PBEsol gives trigonal In₃Ga₃N₄As₂ [P3m1, trigonal] (under uniaxial strain of +0.75% in the [0001] direction) a density of states within about 0.4 eV of the Fermi level of 0.172 states/eV per atom, an energy relative to the unstrained cell of 0.459 meV/atom and a uniaxial stress, positive in tension of 1.153 GPa.
PBEsol predicts that hexagonal Ti₃Al₃C₅ [P6₃/mmc, hexagonal] (remark: without LO-TO splitting) has a highest zone-center phonon frequency of 936 cm⁻¹.
PBEsol gives orthorhombic Sn₅S₂Se₂Te [Imm2, orthorhombic] ((010)-plane biaxial strain: +0.75%) a longest distance from Sn to its first shell of neighbours of 3.174 Å and a strain normal to the (010) plane of -0.103 %.
PBEsol predicts that tetragonal ScVZn₂ [P4/mmm, tetragonal] (AFM stacking of FM (001) layers) has a volume of 15.6 Å³ per atom.
r2SCAN predicts that orthorhombic SnHgSeTe [Pmm2, orthorhombic] (under uniaxial strain of +1.5% in the [010] direction) has a volume of 29.3 Å³ per atom.
PET-OMat-S (machine-learned potential) gives ω-Ta an elastic constant C44 of 4.67 GPa and a Poisson's ratio (Hill average) of 0.404. In experiments on Ta (Im-3m), the Poisson's ratio is 0.35 (annealed).
LDA gives a nanosheet of GeSb₂STe₃ (remark: doubtful) an electron affinity of 4.96 eV.
r2SCAN predicts that a nanosheet of PbO (constrained to the SnO lattice) has an electron affinity of 2.20 eV.
MEAM (force field) predicts that α-Ti [P6₃/mmc, hexagonal] (+1% biaxial strain in (0001), no Poisson relaxation) has a lowest optical phonon at the zone centre (negative if imaginary) of 132.4 cm⁻¹.
MACE-MPA-0 (machine-learned potential) gives orthorhombic WNbIrPt [Pmm2, orthorhombic] a lowest optical phonon at the zone centre (negative if imaginary) of 74.55 cm⁻¹.
r2SCAN gives orthorhombic Cu₃NbSe₂S₂ [Cmm2, orthorhombic] ((001)-plane biaxial strain: +0.5%) a longest distance from Se to its first shell of neighbours of 2.487 Å and a strain normal to the (001) plane of -0.154 %.
MACE-MPA-0 (machine-learned potential) gives orthorhombic HfNbN₂ [Pmmn, orthorhombic] a volume of 11.2 Å³ per atom.
GW (G0W0@PBE) predicts that HfNiSi [F-43m] (-3% biaxial strain in the (001) plane) has a computed smallest direct gap of 1.662 eV.
Stillinger-Weber (force field) predicts that orthorhombic CdHg₂ZnTe₄ [Pmm2, orthorhombic] has a bulk modulus of 45 GPa.
Stillinger-Weber (force field) predicts that Cd2STe [P3m1] (remark: without LO-TO splitting) has a highest zone-center phonon frequency of 347 cm⁻¹.
PBEsol predicts that cubic CaF₂ has a bulk modulus of 87 GPa. Experimentally, it has a bulk modulus of 81 GPa (fluorite).
PBE gives Mg2Cd2SSeTe2 [Pmm2] (-1% biaxial strain in the (001) plane) a mean electron effective mass of 0.14 electron masses.
PBE predicts that orthorhombic Na₁₂Au₂CuAgO₈ [Amm2, orthorhombic] has a formation energy of -1.08 eV per atom.
CHGNet 0.3.0 (machine-learned potential) predicts that Fe2CoMn [R3m] has a volume of 10.7 Å³ per atom.
LDA predicts that Zr2CN [C2/m] (-2.4% uniaxial strain along [010], other dimensions held) (remark: doubtful) has an energy relative to the unstrained cell of 10.99 meV/atom.
PBEsol predicts that tetragonal Ba₃Ca₂Bi₃ [P4̄m2, tetragonal] has a density of states within about 0.2 eV of the Fermi level of 0.658 states/eV per atom.
WC gives Ca3In [Fm-3m] a volume of 31.0 Å³ per atom.
r²SCAN+D3(BJ) gives hexagonal RbC₈ [P6/mmm, hexagonal] a density of states within about 0.2 eV of the Fermi level of 0.231 states/eV per atom.
PBEsol gives tetragonal CuCo₃ [P4/mmm, tetragonal] a Drude plasma energy (in the basal plane) of 6.393 eV, a Drude plasma energy (along c) of 5.900 eV, a resistivity times mean free path, ρλ (mean over directions) of 6.326 10⁻¹⁶ Ω m², a resistivity times mean free path, ρλ (in the basal plane) of 5.735 10⁻¹⁶ Ω m², a resistivity times mean free path, ρλ (along c) of 7.969 10⁻¹⁶ Ω m² and a Poisson's ratio (Hill average) of 0.317.
EAM (force field) gives tetragonal CuAl₂ [I4/mmm, tetragonal] (+2.4% biaxial strain in (001), no Poisson relaxation) an energy relative to the unstrained cell of 18.12 meV/atom and a mean in-plane stress, positive in tension of 8.624 GPa.
PET-OMat-S (machine-learned potential) gives tetragonal SrRuO₃ [I4/mcm, tetragonal] ((001)-plane biaxial strain: +1.5%) an energy relative to the unstrained cell of 4.057 meV/atom and a mean in-plane stress, positive in tension of 3.377 GPa.
PBEsol predicts that orthorhombic Sc₂AlInN₄ [Imma, orthorhombic] (under 6 GPa) has a volume of 10.6 Å³ per atom.
r²SCAN+D3(BJ) gives trigonal O [P3₂21, trigonal] a density of 2.294 g/cm³, a mean distance to the nearest neighbour of 1.431 Å, a lattice constant c of 3.064 Å and a mean distance from the O site to its 2 nearest neighbours of 1.431 Å. When O2 (solid) is measured, the density is 1.366 g/cm³ (50 K).
GFN1-xTB (tight binding) predicts that trigonal InAlP₂ [P3m1, trigonal] ((0001)-plane biaxial strain: +1%) has an energy relative to the unstrained cell of 1.778 meV/atom and a mean in-plane stress, positive in tension of 1.266 GPa.
PBEsol predicts that trigonal InGa₂N₃ [P3m1, trigonal] ((0001)-plane biaxial strain: +1%) has a strain normal to the (0001) plane of -0.555 %.
PBE gives Cs3RbCl4 [Cmmm] (-1% biaxial strain in the (001) plane) a computed band gap of 4.98 eV.
LDA gives trigonal RuCo₂Si₆ [P3̄m1, trigonal] ((112̄0)-plane biaxial strain: +2%) (remark: doubtful) an energy relative to the unstrained cell of 9.069 meV/atom.